Relaxed structures from a DFT study of N on O's site near the interface of amorphous Al2O3 on amorphous InGaZn4O7

They can include metastable forms and reference structures, such as a clean host or a free molecule. Learned potentials proposed many of the starting structures, and made any amorphous part.

A periodic cell (Al104Ga22In22NO309Zn88, charge +3, net moment 2 μB), relaxed in HSE06:
546
Lattice="11 11 0 -11 11 0 0 0 25.5228" pbc="T T T"
Zn 3.611 4.381 0.045
O -8.822 11.321 0.003
Al -7.377 12.341 0.049
Al 3.634 12.348 0.004
Zn 3.57 15.384 0.043
Zn 0.571 12.338 0.128
Zn 0.562 1.357 0.165
Zn 2.325 6.894 0.215
O -2.424 7.786 0.185
O 5.511 14.878 0.153
O -5.392 14.985 0.154
Al -0.3 4.605 0.323
Zn 5.085 8.619 0.337
Al -0.352 15.603 0.313
Zn 2.276 17.95 0.327
O -2.473 18.645 0.26
Zn -0.457 7.916 0.424
Zn -5.913 8.659 0.366
Zn -0.476 18.909 0.385
Ga -4.337 11.522 0.477
Ga 6.66 11.482 0.485
In -3.649 16.71 0.492
O 6.998 9.701 0.552
O -3.984 9.756 0.578
In -3.407 5.864 0.654
O 3.204 8.802 0.724
O -7.807 8.833 0.772
Zn -2.373 13.347 1.347
O 3.008 5.616 1.408
O 6.002 7.149 1.407
O -4.98 7.242 1.419
Zn 8.635 13.301 1.393
O 2.998 16.612 1.439
O -7.007 12.888 1.698
O 3.982 12.872 1.664
O -0.543 1.594 1.816
O -0.56 12.589 1.788
O -3.211 3.983 2.043
O -3.217 15.097 2.003
O -0.128 4.51 2.109
O 0.834 7.622 2.107
In -3.259 8.486 2.124
In 7.722 8.462 2.097
O -4.078 12.411 2.069
O 6.878 12.358 2.09
O -0.21 15.534 2.127
O 0.848 18.609 2.084
In 5.752 14.208 2.223
In -5.264 14.197 2.316
Zn 4.446 6.505 2.4
Zn -6.524 6.55 2.367
Zn 1.362 5.743 2.531
Zn 2.354 8.881 2.528
O -2.375 6.605 2.567
Zn -8.635 8.912 2.605
Zn 1.359 16.729 2.569
Zn -0.315 10.906 2.708
Zn 10.758 10.942 2.775
O -1.466 20.445 2.875
O -1.46 9.365 2.961
O 1.686 10.692 2.976
Ga 3.074 11.97 2.994
Zn 0.342 2.837 3.143
O -9.281 10.714 3.058
Ga -7.911 11.995 3.066
Zn 0.357 13.764 3.14
O -2.493 17.847 3.223
O 4.781 4.822 3.344
O 4.939 15.909 3.285
Zn -0.512 7.704 3.543
Zn -0.477 18.806 3.529
In -2.085 4.839 3.63
O 3.77 7.929 3.585
O -7.173 7.952 3.615
O 6.945 9.614 3.618
In -1.97 15.76 3.575
O -4.002 9.65 3.675
O 2.19 2.478 3.8
O 4.39 11.021 3.836
Zn 6.301 11.654 3.833
O 2.2 13.446 3.776
O -6.532 11.102 3.868
Zn -4.575 11.671 3.852
O 5.518 13.559 4.348
O 1.915 5.52 4.449
Zn -5.716 9.025 4.438
Zn 5.252 8.97 4.401
O -5.176 13.532 4.376
O 2.008 16.453 4.428
Ga 8.657 10.069 4.532
In 3.518 14.861 4.542
Ga -2.294 10.031 4.624
O -0.794 3.433 4.684
In 3.32 3.926 4.735
O -0.672 11.191 4.721
O -0.754 14.356 4.681
Zn -5.228 5.76 4.85
O 10.291 11.185 4.779
Zn -5.273 16.66 4.822
O 0.984 19.429 4.81
O 0.93 8.433 4.889
O -1.068 6.36 5.031
Zn 1.109 10.385 4.976
Zn 2.607 7.361 5.069
O -3.399 16.014 5.146
O -0.904 17.278 5.085
Ga -2.886 17.971 5.115
Zn 2.648 18.315 5.061
Zn -9.929 10.386 5.182
O -3.422 5.018 5.296
O 6.302 7.363 5.434
O 7.668 11.435 5.353
O -3.222 11.456 5.444
O -4.615 7.41 5.569
O -2.053 19.595 5.632
In 0.343 4.87 5.739
Zn 4.245 11.486 5.714
Zn -6.634 11.587 5.746
In 0.441 15.824 5.728
Ga -2.847 6.884 5.915
O -2.047 8.686 5.865
Zn -1.526 12.567 5.912
Zn 9.416 12.555 5.94
O -6.281 15.53 6.118
O 4.623 15.662 6.073
O 5.061 9.74 6.186
O -5.895 9.806 6.215
O 2.392 11.152 6.204
O -8.511 11.31 6.181
In 6.434 14.241 6.18
In -4.394 14.285 6.178
In -0.219 18.976 6.505
O 1.825 3.622 6.635
In -0.215 7.993 6.607
O 1.731 14.538 6.715
O 3.288 7.672 6.841
O -7.7 7.775 6.822
Zn -4.314 10.795 6.925
Zn 6.61 10.818 6.893
Zn 1.517 1.682 7.029
O 5.334 12.471 7.022
Zn 1.531 12.61 7.015
O -5.488 12.54 7.101
Zn 5.414 8.12 7.184
Zn -5.634 8.153 7.23
O 8.166 13.455 7.152
O -2.665 13.599 7.242
O 0.544 6.165 7.422
Zn 2.853 9.551 7.422
Zn -8.159 9.652 7.373
O 0.677 17.244 7.409
O 0.78 20.521 7.393
O -0.297 1.493 7.592
O -0.269 12.286 7.57
O -2.288 6.889 7.747
O 0.891 9.196 7.807
Zn 4.687 5.107 7.949
N -2.176 18.198 7.878
Zn 4.645 16.107 7.976
O -2.202 16.978 8.11
Zn 2.269 6.84 8.239
O 6.219 15.04 8.199
Zn 2.442 17.866 8.25
O 6.653 9.648 8.436
O -4.631 15.156 8.35
Zn -1.308 2.876 8.547
Ga 1.966 3.856 8.51
O -4.244 9.636 8.461
Ga 1.914 14.819 8.536
O -5.437 6.751 8.551
O 5.471 6.811 8.6
Zn -6.754 12.206 8.578
Zn 4.208 12.225 8.586
Zn -1.158 13.669 8.567
Zn 0.042 21.814 8.604
Zn 0.125 10.709 8.67
Zn -3.713 5.634 8.825
Zn -4.048 13.362 8.773
Zn 6.979 13.375 8.804
O -7.146 10.331 8.908
O -8.439 13.138 8.873
O 2.504 13.127 8.934
Zn -0.768 5.737 8.958
O 3.781 10.344 8.964
Zn -0.328 16.821 9.019
O 3.12 5.126 9.094
In -2.66 8.516 9.105
O 3.04 16.111 9.127
O 0.21 14.96 9.342
O 0.39 4.01 9.407
O -2.225 4.482 9.35
Zn -4.074 16.645 9.379
In 8.039 8.744 9.614
O -1.513 10.154 9.673
O 9.542 10.165 9.715
O -5.303 12.415 9.948
O 2.4 18.747 9.908
O 2.593 7.639 9.974
O 5.678 12.403 9.957
Zn -5.27 10.251 10.105
Zn 5.583 10.314 10.088
O 8.539 13.066 10.09
O -2.414 13.188 10.081
O -9.831 10.965 10.231
O -0.464 7.122 10.277
Zn 4.69 7.335 10.25
O 1.147 10.996 10.322
O -3.438 7.126 10.415
Zn -5.452 7.296 10.412
O -0.422 17.948 10.495
O -3.424 17.987 10.536
In -8.122 9.648 10.669
In 2.781 9.684 10.745
Ga -2.403 11.413 10.783
Ga 8.608 11.418 10.833
In -8.899 12.694 10.958
In 2.146 12.714 11.03
Ga -2.592 3.713 11.117
Ga 1.162 7.236 11.087
O -6.21 8.877 11.25
O 7.289 10.193 11.202
Ga 1.22 18.279 11.202
Zn 3.416 5.029 11.314
O 4.713 8.941 11.295
Zn 3.506 16.096 11.271
Zn 0.372 4.396 11.376
Zn -0.261 9.949 11.431
O -3.812 10.504 11.393
Ga -5.661 13.416 11.43
Ga 5.409 13.489 11.417
O -4.444 14.876 11.377
O 6.591 14.92 11.364
Zn -0.18 21.014 11.421
O -7.34 14.142 11.488
O 3.709 14.185 11.497
Ga -2.691 14.415 11.48
Zn 0.363 15.42 11.451
Zn -1.992 6.986 11.729
O -1.519 15.771 11.734
O -7.53 11.343 11.815
Zn -1.971 17.9 11.812
O -1.414 4.963 11.851
O 4.88 6.157 11.894
O 3.482 11.356 11.86
O -6.045 6.171 11.956
O 1.204 8.806 12.027
O 0.694 2.652 12.146
O 1.695 5.736 12.078
O -1.151 11.53 12.088
O 1.739 16.713 12.089
O 1.243 19.873 12.084
O 9.752 11.415 12.235
O 0.743 13.697 12.189
O -1.576 8.719 12.626
O -1.577 19.652 12.626
Zn -4.524 5.325 12.8
Zn -4.602 16.349 12.785
O -2.55 2.653 12.879
Zn -6.272 7.876 12.995
Zn 4.768 7.872 12.984
Zn -3.272 9.619 13.028
Zn 7.788 9.598 13.041
O 5.671 12.609 13.119
O -2.595 13.468 13.057
Ga -0.829 1.999 13.157
O -5.427 12.615 13.17
Ga -0.765 12.965 13.198
Al -6.944 11.512 13.441
Al 4.157 11.534 13.447
O -2.993 6.274 13.611
O -2.989 17.21 13.598
Zn 0.027 8.576 13.708
Zn 0.021 19.593 13.706
Zn -1.339 5.297 13.812
Zn -1.348 16.251 13.82
O 3.026 7.526 13.873
O 2.989 18.518 13.88
Al 2.014 6.071 14.055
O 6.385 8.323 14.09
O -4.642 8.367 14.094
Ga 7.122 13.441 14.126
Zn -6.715 14.226 14.135
Zn 4.336 14.268 14.141
Al 2.001 17.045 14.066
Zn 1.546 2.692 14.161
O 2.724 4.421 14.233
O 0.225 6.676 14.235
Ga -3.992 13.341 14.243
Zn 1.632 13.65 14.196
O 0.185 17.645 14.172
O 4.255 9.967 14.34
O -7.854 12.643 14.316
O -4.827 15.061 14.333
O 6.184 15.08 14.348
O 2.731 15.406 14.251
O 0.187 1.24 14.426
O -0.482 3.729 14.4
O -6.792 9.968 14.351
O 0.283 12.194 14.415
O 3.261 12.655 14.352
O -0.521 14.671 14.383
O -3.798 10.687 14.621
O 7.224 10.65 14.589
O 1.257 9.607 14.85
O 1.23 20.616 14.869
Al -3.442 7.333 14.986
Al -8.157 8.893 14.966
Al 2.876 8.904 14.952
Al -3.404 18.307 14.972
Al -5.214 9.781 15.266
Al 5.816 9.762 15.258
Al -10.641 11 15.574
Al 0.385 10.97 15.59
O -1.959 7.83 15.844
O -3.23 12.871 15.847
O 7.8 12.895 15.766
O -1.893 18.793 15.812
O 9.701 10.404 15.949
O 1.738 16.98 15.949
O 4.339 5.679 16.002
O 1.823 6.01 15.982
O -1.285 10.42 15.966
Al -2.88 11.164 16.026
Al 8.126 11.188 15.984
O 4.308 16.699 16.015
Al 0.11 17.723 16.018
Al -0.247 3.775 16.121
Al 0.19 6.716 16.063
Al -0.253 14.759 16.111
Al -5.112 15.774 16.064
Al 5.878 15.79 16.083
Al 2.948 4.438 16.155
O -4.234 6.393 16.214
O -6.399 14.227 16.172
O 4.607 14.265 16.197
Al 2.93 15.456 16.164
O -4.181 17.372 16.212
O 1.485 3.258 16.264
O 1.479 14.244 16.259
O -0.945 16.395 16.529
O -0.888 5.422 16.592
O -7.83 8.379 16.605
O 3.196 8.4 16.596
O -5.675 11.159 16.566
O 5.348 11.16 16.552
O -4.625 8.904 16.697
O 6.436 8.907 16.685
O -3.602 4.17 16.985
Al -1.272 8.958 16.981
O -3.628 15.15 16.988
Al -1.269 19.959 16.974
O 0.335 8.196 17.067
O -10.128 11.548 17.078
O 0.907 11.533 17.084
Al -6.163 12.772 17.145
Al 4.847 12.783 17.12
O 0.319 19.169 17.077
O -1.166 2.888 17.257
O -1.157 13.867 17.254
Al 3.51 6.493 17.4
Al 3.531 17.497 17.441
Al 1.607 1.997 17.538
Al 1.617 12.995 17.546
Al 7.957 13.539 17.535
Al -2.467 16.353 17.532
Al -2.424 5.343 17.569
Al -3.053 13.542 17.57
O 7.745 11.034 17.729
Al -4.575 7.449 17.791
Al 6.423 7.461 17.785
Al 1.927 8.65 17.836
O -3.269 10.986 17.758
Al 1.904 19.628 17.845
O 3.063 4.729 17.926
O -7.729 12.522 17.944
O 3.289 12.531 17.94
O 3.038 15.743 17.934
Al -4.925 10.232 17.989
Al 6.1 10.257 17.976
O -4.84 13.334 18.236
O 6.173 13.338 18.215
O -5.959 6.532 18.444
O 5.026 6.555 18.415
O -3.217 17.599 18.547
O -3.206 6.593 18.552
O 2.412 7.185 18.616
O 2.428 18.19 18.645
O -1.514 9.428 18.674
O -1.527 20.434 18.666
O -8.799 10.026 18.833
O 2.231 10.032 18.84
O 1.085 2.943 18.926
O 1.093 13.944 18.93
O 5.965 8.821 19.047
Al -0.805 3.069 19.119
O -1.82 4.577 19.122
O -5.035 8.802 19.074
O -2.213 12.895 19.105
O 8.786 12.905 19.103
Al -0.803 14.069 19.107
O -1.837 15.572 19.082
Al 8.945 11.146 19.248
Al -7.684 11.323 19.246
O -5.924 11.12 19.321
Al -2.062 11.132 19.252
O 5.096 11.134 19.323
Al 3.335 11.342 19.252
Al 2.495 4.184 19.473
Al 2.509 15.189 19.491
Al -5.277 14.109 19.736
Al 5.744 14.102 19.727
O -4.541 4.694 20.065
O 1.131 5.282 20.07
Al -5.803 5.93 20.097
Al 5.182 5.942 20.062
O 0.731 8.41 20.14
Al -0.995 8.506 20.069
O -7.078 14.111 20.093
O 3.946 14.117 20.102
O -4.557 15.702 20.055
O 1.14 16.29 20.082
Al -2.818 16.628 20.136
O 0.723 19.406 20.147
Al -1.003 19.515 20.064
Al -2.821 5.63 20.16
Al 2.018 6.951 20.32
O -0.323 11.248 20.257
O 10.668 11.244 20.267
Al 2.028 17.955 20.346
Al -9.825 10.139 20.419
Al 1.185 10.144 20.416
O -1.68 7.005 20.47
Al 5.026 8.663 20.541
O -1.687 18.011 20.452
O 3.565 5.586 20.626
Al -5.963 8.641 20.575
O -3.257 10.799 20.558
O 7.76 10.801 20.562
O 3.574 16.582 20.647
O -8.56 11.416 20.786
O 2.446 11.429 20.786
Al -4.907 11.344 20.856
Al 6.113 11.351 20.862
O -0.468 14.025 20.945
O -0.464 3.012 20.957
O -7.692 8.335 20.984
O 3.303 8.345 20.952
O -5.127 13.063 21.148
O -5.145 7.161 21.201
O 5.848 7.18 21.159
O 5.898 13.071 21.152
Al 0.567 4.352 21.425
Al 0.582 15.346 21.423
O -1.479 9.192 21.646
O 5.299 9.988 21.65
Al -0.249 1.411 21.681
O -5.713 9.988 21.659
Al -0.253 12.418 21.662
O -1.481 20.181 21.658
Al -6.79 13.617 21.826
Al 4.25 13.642 21.848
O -2.638 5.56 22.031
O -2.601 16.532 21.996
O 2.184 3.758 22.052
O 1.824 6.635 22.121
O 2.199 14.757 22.052
O 1.838 17.638 22.145
Al -1.986 7.307 22.19
Al -2.602 10.479 22.222
Al 8.4 10.476 22.239
Al -1.967 18.283 22.181
O -10.058 10.074 22.356
O 0.95 10.081 22.354
Al 3.273 5.346 22.489
O -1.767 12.121 22.503
O 9.247 12.102 22.544
Al 3.291 16.34 22.513
Al -8.654 11.31 22.578
Al 2.349 11.33 22.575
Al -8.022 8.07 22.75
Al 2.961 8.084 22.711
O -7.055 12.145 22.774
O 3.955 12.159 22.78
O -6.318 15.065 22.785
O 4.719 15.088 22.822
O 1.057 12.621 22.946
O 1.076 1.611 22.951
O -0.218 4.831 22.954
Al 5.953 7.239 23.024
O -3.371 7.949 23.018
O 7.642 7.891 23.023
O -4.169 11.322 22.987
O 6.84 11.324 22.987
O -0.196 15.796 22.966
O 4.194 6.847 23.133
Al -5.025 7.227 23.092
O -6.787 6.833 23.174
Al -2.044 4.597 23.341
O -0.58 7.504 23.272
O -3.446 14.373 23.349
Al -2.028 15.561 23.302
O -0.568 18.481 23.278
Al -0.388 9.319 23.364
Al -5.935 10.571 23.381
Al 5.07 10.567 23.371
O 7.566 14.384 23.406
Al -0.388 20.301 23.356
O -7.75 9.848 23.492
O 3.262 9.851 23.466
Al -3.102 12.656 23.511
Al 7.903 12.661 23.54
Al 0.793 6.367 23.621
Al 0.823 17.354 23.649
Al 1.67 3.27 23.776
Al 1.634 14.284 23.773
O 8.951 9.902 23.911
O -2.036 9.96 23.891
Al -4.971 15.189 23.905
Al 6.05 15.225 23.999
O 2.302 5.109 24.089
O -5.244 8.883 24.094
O 5.762 8.854 24.067
O 2.283 16.102 24.095
O -4.516 16.86 24.086
O -4.46 5.888 24.226
O 1.913 7.891 24.17
O 1.929 18.872 24.216
Al 7.701 8.832 24.561
Al -3.293 8.904 24.559
O -7.955 13.744 24.775
O 2.993 13.739 24.767
Al -8.886 9.573 25.003
Al 2.119 9.571 24.975
O 0.414 3.186 25.09
O -1.913 4.763 25.12
O 0.3 9.56 25.076
O -5.946 11.423 25.081
O 5.061 11.398 25.073
O 0.382 14.185 25.108
O -1.959 15.747 25.086
O 0.291 20.541 25.071
O -2.978 12.5 25.233
O 8.028 12.459 25.263
O 0.368 6.167 25.407
O 0.341 17.153 25.42
O 2.194 11.313 25.498
